First-principles data

Q: What does transition-state theory on r2SCAN+rVV10 give for (ethylcyclopentadienyl)(pyrrolyl)ruthenium adsorbed on a full inhibitor layer of (dimethylamino)trimethylsilane (bound by SiMe3(NMe2) + H* → SiC3H9* + C2H7N; 0.7 per nm²) on model SiOCH: methylated a-SiO2, 2.8 Si-CH3 nm⁻², 1.4 OH nm⁻² (supercell area 1.45 nm², p_gas = 10 Pa) (remark: not checked against measurements; one patch of a glass that a learned potential made; the slab may have a lower form; with estimated vibrations)?
A: The log10(equilibrium coverage) of the molecularly adsorbed species at 250 °C, as a fraction of sites and with reactions neglected is -8.3.

Q: What does PBEsol + non-self-consistent spin-orbit coupling on rescaled r2SCAN geometries give for a free-standing 0.41 nm thick (100) film of Ag (Fm-3m) (2 atomic layers, 300 K, current along [001]) (remark: not checked against measurements)?
A: The G_ball/W (ΔEF = -0.2 eV) is 5.18 G₀/nm, the G_ball/W (ΔEF = -0.1 eV) is 5.30 G₀/nm, the G_ball/W (ΔEF = +0.1 eV) is 5.50 G₀/nm and the G_ball/W (ΔEF = +0.2 eV) is 5.60 G₀/nm.

Task: estimate the r2SCAN ΔSCF on r2SCAN+rVV10 geometries result for an N atom (in C2H6N; bonded to 2 C, and to Ga of the surface) of the adsorbed product of the step Ta(NMe2)5 → Ta(NMe2)4* + NMe2* on InGaZnO4 (amorphous, bare surface) (adsorbed at an areal density of 0.86/nm²) (remark: not checked against measurements; one small patch, and a learned potential made the glass; the product may have lower forms).
Answer: core-level N 1s binding-energy shift (relative to N bonded to 2 C and Ta in gaseous Ta(NMe2)5, the mean over its unlike such atoms) 1.11 eV, initial-state part of the N 1s shift (relative to N bonded to 2 C and Ta in gaseous Ta(NMe2)5, the mean over its unlike such atoms) 1.93 eV and final-state (screening) part of the N 1s shift (relative to N bonded to 2 C and Ta in gaseous Ta(NMe2)5, the mean over its unlike such atoms) -0.82 eV

Q: What does hybrid DFT (HSE06) give for the vacancy–Al complex (V_O–Al_Ti) in anatase titanium dioxide (most favourable atomic arrangement for each defect charge) (remark: the supercell may bias an open shell's anisotropy; it may have changed its form; not checked against measurements)?
A: The formation energy relative to the unstrained crystal at -1.5% hydrostatic volume strain, charge +2, Fermi energy at the valence band edge is 114 meV and the ΔE_form (-2% biaxial strain, (001) plane, q = +2, EF at VBM) is -123 meV.

Q: What does DFT (LDA) give for the P21/c monoclinic phase of ZrO2 with Sc dopants at 6.25% of cation sites and charge-neutralizing O vacancies at 1.56% of sites (epitaxially strained to the (001) plane of the polar phase at +1% biaxial strain, in its own lowest-energy orientation, single Zr30Sc2O63 SQS) (remark: not checked against measurements)?
A: The energy relative to the polar orthorhombic Pca2_1 film is -40.7 meV per formula unit.

Q: What does r2SCAN on HSE06 geometries give for the vacancy–C complex (V_Si–C_Si) in 4H-silicon carbide (P6_3mc) (4H polytype, charge -1, spin 3/2, on the hexagonal site of Si and the quasi-cubic site of Si, about Cs symmetry, nucleus: C with 4 C at 1.57 to 1.69 Å, part of the defect, 1.57 Å from the atom with the most spin)?
A: The net unpaired spin inside the atomic Voronoi polyhedron is -0.015 electrons.

Task: estimate the optB88-vdW//rev-vdW-DF2 result for CHCHCCHCH* dissociation into CHCHC* and C2H2* on Mo(110) (remark: not checked against measurements).
Answer: energy of reaction with all species adsorbed separately -0.68 eV

Task: estimate the DFT (r2SCAN) result for Mo incorporated on the Nb sublattice in B-niobium(V) oxide.
Answer: d_min(Mo–O), q = 0 1.72 Å, displacement of Mo from the lattice site in charge state 0 0.06 Å, d_min(Mo–O), q = -1 1.80 Å, displacement of Mo from the lattice site in charge state -1 0.09 Å, d_min(Mo–O), q = -2 1.93 Å and displacement of Mo from the lattice site in charge state -2 0.14 Å

Task: estimate the transition-state theory on rev-vdW-DF2//r2SCAN+rVV10 result for the reaction O-[C3H9Si]* + MoCl5 → O-MoCl4* + [C3H9Si]Cl at a full inhibitor layer of (dimethylamino)trimethylsilane (bound by SiMe3(NMe2) + H* → SiC3H9* + C2H7N; 2.5 per nm²), less one molecule per cell, on amorphous Si2N2O (1.7 NH2/nm², 3.4 OH/nm², 3.4 NH/nm²) (supercell area 1.18 nm², p_gas = 10 Pa) (remark: not checked against measurements; its edge-sharing tetrahedra may be unusually reactive; one patch of a glass that a learned potential made; the slab has a lower form; with estimated vibrations).
Answer: log10(k/s⁻¹) from the adsorbed state at 400 °C -7.0

Task: estimate the ωB97M-V//ωB97X-D3(BJ) result for gaseous Si(allyl)(OMe)2 (name: (allyl)dimethoxosilicon) (remark: not checked against measurements).
Answer: IE_ad (rearranged cation structure) 6.01 eV

Q: What does DFT (r2SCAN) give for an O atom (bonded to 2 In and 2 Zn; 3.52 Å from the defect) at an O vacancy (charge 0; the missing O was bonded to 1 In and 3 Zn; nearest metals In at 1.5 Å, Zn at 1.5 Å, Zn at 2.4 Å, Zn at 2.9 Å and In at 3.5 Å) in amorphous In-Ga-Zn oxide (In:Ga:Zn = 5:1:6) (remark: such values missed their lab check; a learned potential made the glass; it may ionize in a larger cell)?
A: The ¹⁷O QCC (C_Q) is 2.91 MHz and the asymmetry ηQ of the quadrupole coupling tensor is 0.10.

Q: What does one-shot HSE06 on r2SCAN+rVV10 orbitals and geometries give for a slab model of the tetragonal Hf0.5Zr0.5O2 (110) surface (P42/nmc, free-standing, 6 cation layers) (3 H2O adsorbed on each side of the slab per 26 Å² cell, Hf and Zr on alternating planes, indexed to a 3.6 × 3.6 × 5.2 Å bulk cell) (remark: this method missed its lab check; some molecules are loosely bound and turn easily; sensitive to the arrangement of H; the k-mesh can miss a band edge)?
A: The bulk-referenced ionization potential on the side with the higher vacuum level is 7.07 eV and the bulk-referenced ionization potential on the side with the lower vacuum level is 6.76 eV.